First-principles data

Task: estimate the ωB97X-D3(BJ) result for gaseous W(CO)4(PMe3) (name: tetracarbonyl(trimethylphosphine)tungsten).
Answer: largest C-W-P angle 180 degrees